Calculated properties

ordered CdSe0.75Te0.25 (#25) by Stillinger-Weber (force field) → mean atomic volume 29.2 Å3/atom